First-principles data

We ran r2SCAN+D3(BJ) on BiSb5Se6Te3 (Cm) and found that its mean atomic volume is 29.2 A^3/atom.